Within DFT-PBE, Cd2Hg2S2TeSe (space group Pm) (+2.4% uniaxial strain along [001], other dimensions held) is found to have a mean nearest-neighbour (NN) spacing of 2.659 angstrom, a shortest Se–neighbor distance in the first coordination shell of 2.705 angstrom and a d_max from Se to its first coordination shell of 2.769 angstrom.

Sn5Ge3Si4 (space group P3m1) (-4.5% uniaxial strain along [1-100], other dimensions held) was studied in DFT-PBEsol, where its mean nearest-neighbour (NN) spacing equals 2.485 angstrom, its shortest Ge–neighbor distance in the first coordination shell equals 2.415 angstrom and its d_max from Ge to its first coordination shell equals 2.628 angstrom.

Within DFT-PBE, hcp copper is found to have a mean nearest-neighbour (NN) spacing of 2.570 angstrom, a lattice parameter a of 2.571 angstrom, a cell length c of 4.195 angstrom and an avg. NN distance at the Cu site (12 neighbors) of 2.570 angstrom.

Within DFT-PBE, yttrium fluoride (space group Fm-3m) (on the lattice of BiF3) is found to have a mean nearest-neighbour (NN) spacing of 2.503 angstrom and an avg. NN distance at the Y site (8 neighbors) of 2.503 angstrom.

Within DFT-PBE, Mn2SiGe (space group P21) (+1.12% shear strain between [100] and [010]) is found to have a mean nearest-neighbour (NN) spacing of 2.327 angstrom, a shortest Mn–neighbor distance in the first coordination shell of 2.291 angstrom and a d_max from Mn to its first coordination shell of 2.886 angstrom.

Within DFT-PBE, ScGaN2 (space group C2/m) (on the lattice of ScAlN2) is found to have a mean nearest-neighbour (NN) spacing of 2.115 angstrom and an avg. NN distance at the Ga site (6 neighbors) of 2.132 angstrom.

ZnGeN2 (space group R3m) (on the lattice of ZnSiN2) was studied in PBE+D3(BJ), where its mean nearest-neighbour (NN) spacing equals 1.827 angstrom and its average distance from the Ge site to its first coordination shell equals 1.746 angstrom.

Within DFT-PBE, MgZn4S4Se (space group R3m) (+4.5% uniaxial strain along [0001], other dimensions held) is found to have a mean nearest-neighbour (NN) spacing of 2.433 angstrom, a shortest Mg–neighbor distance in the first coordination shell of 2.531 angstrom and a d_max from Mg to its first coordination shell of 2.557 angstrom.

Sn2S3Te (space group P3m1) (+2.4% biaxial strain in the (0001) plane, other dimensions held) was studied in PBE+D3(BJ), where its mean nearest-neighbour (NN) spacing equals 2.685 angstrom, its shortest Sn–neighbor distance in the first coordination shell equals 2.628 angstrom and its d_max from Sn to its first coordination shell equals 2.931 angstrom.

Ni3Cu3Sn2 (space group Pmm2) (+1.5% shear strain between [010] and [001]) was studied in DFT-PBE, where its mean nearest-neighbour (NN) spacing equals 2.608 angstrom, its shortest Cu–neighbor distance in the first coordination shell equals 2.536 angstrom and its d_max from Cu to its first coordination shell equals 2.921 angstrom.

Within DFT-PBEsol, Fe4Co2PtNi (space group Amm2) (-3.6% uniaxial strain along [100], other dimensions held) is found to have a mean nearest-neighbour (NN) spacing of 2.398 angstrom, a shortest Co–neighbor distance in the first coordination shell of 2.361 angstrom and a d_max from Co to its first coordination shell of 2.855 angstrom.

Within DFT-PBEsol, SrCaSn2O6 (space group I-42m) (on the lattice of SrCaRu2O6) is found to have a mean nearest-neighbour (NN) spacing of 2.066 angstrom and an avg. NN distance at the Sn site (6 neighbors) of 1.987 angstrom.

Within DFT (r2SCAN), WMoRu5Ir (space group Amm2) (+3.6% shear strain between [100] and [001]) is found to have a mean nearest-neighbour (NN) spacing of 2.641 angstrom, a shortest W–neighbor distance in the first coordination shell of 2.653 angstrom and a d_max from W to its first coordination shell of 2.765 angstrom.

GeSSe (space group P21/m) (on the lattice of SnSSe) was studied in PBE+D3(BJ), where its mean nearest-neighbour (NN) spacing equals 2.516 angstrom and its avg. NN distance at the Ge site (6 neighbors) equals 2.577 angstrom.

Pb4S2SeTe (space group R3m) (-3% biaxial strain in the (0001) plane, other dimensions held) was studied in DFT-PBE, where its mean nearest-neighbour (NN) spacing equals 3.009 angstrom, its shortest Pb–neighbor distance in the first coordination shell equals 2.962 angstrom and its d_max from Pb to its first coordination shell equals 3.183 angstrom.

HfTi3Si4 (space group Pmmm) (+4.5% biaxial strain in the (001) plane, other dimensions held) was studied in DFT (r2SCAN), where its mean nearest-neighbour (NN) spacing equals 2.702 angstrom, its shortest Hf–neighbor distance in the first coordination shell equals 2.763 angstrom and its d_max from Hf to its first coordination shell equals 2.966 angstrom.

A sheet of NbSeTe was studied in DFT-PBEsol, where its mean nearest-neighbour (NN) spacing equals 2.647 angstrom, its thickness between the outermost atoms equals 3.793 angstrom, its lattice parameter a equals 3.479 angstrom, its b-axis length equals 6.048 angstrom and its avg. NN distance at the Nb site (8 neighbors) equals 2.857 angstrom.

Within DFT-PBEsol, TaN (space group P-62m) (+3% biaxial strain in the (0001) plane, other dimensions held) is found to have a mean nearest-neighbour (NN) spacing of 2.120 angstrom, a shortest N–neighbor distance in the first coordination shell of 2.081 angstrom and a d_max from N to its first coordination shell of 2.196 angstrom.

MoRu11 (space group R32) (+1% uniaxial strain along [1-100], other dimensions held) was studied in DFT-PBE, where its mean nearest-neighbour (NN) spacing equals 2.656 angstrom, its shortest Ru–neighbor distance in the first coordination shell equals 2.646 angstrom and its d_max from Ru to its first coordination shell equals 2.762 angstrom.

Within DFT-PBE, Li2GeS3 (space group Cc) (+3.38% shear strain between [001] and [010]) is found to have a mean nearest-neighbour (NN) spacing of 2.281 angstrom, a shortest S–neighbor distance in the first coordination shell of 2.184 angstrom and a d_max from S to its first coordination shell of 2.630 angstrom.

Within DFT (r2SCAN), ZrHfCN (space group Cm) (+3% biaxial strain in the (010) plane, other dimensions held) is found to have a mean nearest-neighbour (NN) spacing of 2.324 angstrom, a shortest Zr–neighbor distance in the first coordination shell of 2.320 angstrom and a d_max from Zr to its first coordination shell of 2.415 angstrom.

A 2D sheet of cobalt chloride (+1% uniaxial strain in its plane, at right angles to a shortest lattice vector) was studied in DFT-PBE, where its mean nearest-neighbour (NN) spacing equals 2.439 angstrom, its thickness between the outermost atoms equals 2.644 angstrom, its shortest Cl–neighbor distance in the first coordination shell equals 2.439 angstrom, its d_max from Cl to its first coordination shell equals 2.455 angstrom and its in-plane transverse strain equals -0.339 %.

A 2D sheet of AlVSe4 (+0.75% biaxial strain in its plane) was studied in DFT-PBEsol, where its mean nearest-neighbour (NN) spacing equals 2.480 angstrom, its thickness between the outermost atoms equals 3.036 angstrom, its shortest V–neighbor distance in the first coordination shell equals 2.475 angstrom and its d_max from V to its first coordination shell equals 2.475 angstrom.

Within DFT-PBEsol, LaNi2Si2 (space group I4/mmm) (on the lattice of LaNi2Ge2) is found to have a mean nearest-neighbour (NN) spacing of 2.529 angstrom and an avg. NN distance at the Si site (5 neighbors) of 2.420 angstrom.